Calculated properties

## hydroxylated m-HfO₂(1̄11) with 2.3 terminal and 2.3 bridging OH groups per nm², band of the bend of OH bonded to two Hf (mixed with the bend of CH bonded to two C and Hf; one mode per cell) at the reacting site after the step O-H* + HfCp2Cl2 → O-Hf(C5H5)2Cl* + HCl, simulation cell of 1.3 nm²
r²SCAN+rVV10 results
remark: not checked against measurements; the product may have lower forms
IR intensity per cell with the field normal to the surface: 1.5 km/mol

## α-Al2O3 (R-3c), C on Al's site next to Ga on Al's site, charge 0, spin 1/2, about C1 symmetry, nucleus: Ga with 6 O at 1.79 to 2.23 Å, part of the defect, 3.18 Å from the atom with the most spin
PBEsol on HSE06 geometries results
remark: this charge is never the stable one; the isotropic part lacks core polarization
gallium-69 contact hyperfine constant: 115 MHz
⁶⁹Ga anisotropic hyperfine parameter b (A∥ = a + 2b): 3.94 MHz

## a-In–Ga–Zn–O with cation ratio In:Ga:Zn = 1:2:1, Zn atom (with a share of the trapped electrons; neighbours O at 2.06 and 2.06 Å; nearest metal Ga at 2.95 Å; 4.62 Å from the defect) at an O vacancy holding one H (charge -1; as H on metal; the missing O was bonded to 2 In, 1 Ga and 1 Zn; nearest metals Zn at 1.9 Å, In at 2.3 Å, In at 2.3 Å, Ga at 2.5 Å and In at 3.4 Å)
r2SCAN meta-GGA results
remark: not checked against measurements; a learned potential made the glass; it may ionize in a larger cell; metals trap two of the electrons, and in HSE06 such forms are almost never as stable as charge +1; without the cell's charged background, about 0.2 eV higher per unit of positive charge; with the core hole its sign may differ
initial-state Zn 1s core-level binding energy shift relative to the Zn average in the defect-free film: 0.75 eV
Zn 1s binding energy shift without final-state effects, relative to the same atom in the absence of the defect: 0.15 eV

## amorphous indium gallium oxide with an atomic In:Ga ratio of 1:5, O atom (neighbours Ga at 1.89 Å (which has 4 O), Ga at 1.95 Å (5 O), Ga at 2.13 Å (5 O), In at 2.64 Å (6 O); 1.8 Å from the defect) at an O vacancy (charge +2; the missing O was bonded to 3 Ga; nearest metals Ga at 1.9 Å, Ga at 1.9 Å, Ga at 2.0 Å, Ga at 3.5 Å and Ga at 3.6 Å)
r²SCAN with a full core hole results
remark: such values missed their lab check; a learned potential made the glass
O K-edge XAS onset shift vs. the same atom in the defect-free structure: 0.04 eV
O K-edge absorption centroid shift relative to the same atom without the defect: -0.47 eV

## reaction Ni(CH3CH(CH2)NC(CH3)NCH(CH3)CH3)* → Ni* + CH3CH(CH2)NC(CH3)NCH(CH3)CH3* on Ni/Si-terminated NiSi(010) (axes b < a < c)
optB88-vdW//rev-vdW-DF2 results
remark: the same calculation in rev-vdW-DF2 missed its lab check; the barrier may be too low, as DFT didn't follow the whole path
activation energy from the adsorbed reactant: 1.13 eV

## zinc-blende GaAs, complex formed by antisite arsenic on the gallium sublattice and a copper atom occupying a gallium lattice site (As_{Ga}–Cu_{Ga}), charge 0, atom: As with 4 As at 2.49 to 2.50 Å, part of the defect
r²SCAN ΔSCF results
remark: such values missed their lab check; one k-point can split like atoms by about 0.3 eV
initial-state contribution to the As 3d core-level shift relative to the perfect crystal: 2.01 eV

## amorphous indium zinc oxide with an atomic In:Zn ratio of 1:5, Zn atom (bonded to 5 O; 3.39 Å from the defect) at interstitial H (charge -1; as H on metal; nearest metals Zn at 1.7 Å, Zn at 1.7 Å, Zn at 2.9 Å, Zn at 3.1 Å and Zn at 3.2 Å)
LAK on r²SCAN geometries results
remark: such values missed their lab check; a learned potential made the glass; usually not the lowest form at this charge
C_Q(⁶⁷Zn): 25.0 MHz

## monoclinic Ga₂O₃, complex formed by a zinc atom occupying a gallium lattice site and a zirconium atom occupying a gallium lattice site (Zn_{Ga}–Zr_{Ga}), most stable configuration of each charge state
DD-r²SCAN results
remark: the supercell may bias an open shell's anisotropy; not checked against measurements
lowest eigenvalue of the elastic dipole tensor in charge state +1, with the Fermi level at the VBM (positive for lattice expansion): 12.4 eV
intermediate principal value of the elastic dipole tensor (positive = expansive) for charge state +1, Fermi level at the VBM: 15.8 eV
largest elastic dipole eigenvalue at charge +1, Fermi energy at the valence-band maximum (positive if the lattice expands): 16.5 eV

## aqueous cleavage of the Si-Si bond of Si(NH₂)₃-SiH₃ (a cluster model of silicon-rich nitride) by OH⁻, explicit solvation by 3 further H2O, 1 mol dm⁻³ etchant, by an associative mechanism
DLPNO-CCSD(T)/CBS//B3LYP-D4 plus ωB97M-V/SMD solvation results
remark: this method missed its lab check
free energy of the pre-reaction complex with respect to the isolated reactants at 25 °C: 34.1 kJ/mol
activation free energy from the separated reactants to the first transition state (Si–O bond formation) at 25 °C: 62.7 kJ/mol
Gibbs free energy of the first intermediate (adduct) relative to the separated reactants at 25 °C: 25.8 kJ/mol
Gibbs free energy of TS2 (Si–Si bond cleavage) relative to the separated reactants at 25 °C: 36.3 kJ/mol
ΔG of the second intermediate vs. separated reactants (bond broken, new group bound to the center, 25 °C): -14.2 kJ/mol
ΔG(separated reactants → H-transfer TS3) at 25 °C: -2.4 kJ/mol

## wurtzite AlN (P6₃mc), tungsten atom occupying an aluminum lattice site (W_{Al}), charge 0, spin 3/2, about Cs symmetry, nucleus: Al with 4 N at 1.87 to 1.90 Å, 3.18 Å from the atom with the most spin, mean of 2 alike
r²SCAN on HSE06 geometries results
remark: the ground state is unsure; the isotropic part lacks core polarization
²⁷Al isotropic hyperfine coupling constant: 13.5 MHz
²⁷Al dipolar hyperfine coupling b (A_∥ = a_iso + 2b): 0.92 MHz

## amorphous Al2O3 on β-Ga2O3(-201), O atom (bonded to 3 Ga at 1.86 to 1.95 Å; 2.5 Å from the defect's centre; 6.0 Å into the β-Ga2O3 from the other interface) at an O vacancy (charge 0; 6.0 Å into the β-Ga2O3 from the interface) in a stack
r²SCAN ΔSCF on HSE06 geometries results
remark: atoms' shifts narrowly missed their lab check; one small model of the interface; the glass has partly ordered
O 1s CLS vs. the mean O 1s line in pristine β-Ga₂O₃: 0.09 eV

## amorphous gallium zinc oxide with an atomic Ga:Zn ratio of 1:5, O atom (bonded to 1 Ga and 3 Zn; 3.23 Å from the defect) at an O vacancy holding two H (charge +2; as one H on metal and a hydroxyl; the missing O was bonded to 4 Zn; nearest metals Zn at 1.9 Å, Zn at 2.0 Å, Zn at 2.4 Å, Zn at 2.7 Å and Zn at 3.5 Å)
r2SCAN meta-GGA results
remark: such values missed their lab check; a learned potential made the glass
oxygen-17 quadrupolar coupling C_Q: 1.58 MHz
quadrupolar asymmetry: 0.70

## a-In–Ga–Zn–O with cation ratio In:Ga:Zn = 1:3:6, Zn atom (neighbours O at 1.93, 2.00 and 2.05 Å; H at 1.66 Å; nearest metal Zn at 2.92 Å; 1.66 Å from the defect) at an O vacancy holding two H (charge 0; as two H on metals; the missing O was bonded to 4 Zn; nearest metals Zn at 1.8 Å, Zn at 2.1 Å, Zn at 2.4 Å, Zn at 2.8 Å and Ga at 3.4 Å)
LAK ΔSCF on r²SCAN geometries results
remark: not checked against measurements; a learned potential made the glass
Zn 2p XPS binding energy shift vs. the mean over Zn atoms in the defect-free film: 0.22 eV

## Ge vacancy near the interface of pseudomorphic Si on Si0.75Ge0.25(001), 2.1 Å into the Si0.75Ge0.25 from interface 1, at a site bonded to 4 Si, Fermi level at the VBM of Si0.75Ge0.25, against Ge
HSE06 hybrid DFT results
remark: one site in one model; a nearby site is lower; a lower state of another sort isn't counted; not checked against measurements
E_form(q = 0): 4.29 eV
E_form(q = -1): 4.76 eV

## gaseous Cu(vtms), name: (vinyltrimethylsilane)copper
binary-encounter-Bethe (BEB) theory on G0W0 levels//ωB97X-D3(BJ) results
remark: not checked against measurements
total electron-impact ionization cross section at 50 eV: 22.2 Å²
total electron-impact ionization cross section at 70 eV: 23.2 Å²
total electron-impact ionization cross section at 100 eV: 22.5 Å²
total electron-impact ionization cross section at 200 eV: 18.2 Å²
total electron-impact ionization cross section at 500 eV: 11.2 Å²
total electron-impact ionization cross section at 1000 eV: 6.95 Å²

## unsupported (101) nanosheet comprising 6 cationic layers of t-ZrO₂ (P42/nmc), indexing cell: 3.6 × 3.6 × 5.2 Å, surfaces: bare, defects per 45 Å² cell: 2 Sm_Zr and 1 V_O, dopant position: outermost cation layer
one-shot HSE06 on r²SCAN+rVV10 orbitals and geometries results
remark: not checked against measurements
Sm incorporation energy from bixbyite Sm₂O₃ with monoclinic ZrO₂ formed: -0.850 eV per Sm